Calculations on monoclinic Cs<sub>3</sub>BrI<sub>2</sub> (C2/m) with PBEsol yield a formation enthalpy of -1.78 eV/atom.